Computed values

We ran G0W0@ωB97X-D3(BJ)//ωB97X-D3(BJ) on gaseous Ir(hfac)(C2H4)2 (name: bis(ethylene)(hexafluoroacetylacetonato)iridium) (remark: not checked against measurements) and found that its electron binding energy of occupied level 37, numbered downward from the highest with degenerate levels taken together is 25.8 eV, its electron binding energy of occupied level 38, numbered downward from the highest with degenerate levels taken together is 32.9 eV and its electron binding energy of occupied level 39, numbered downward from the highest with degenerate levels taken together is 38.4 eV.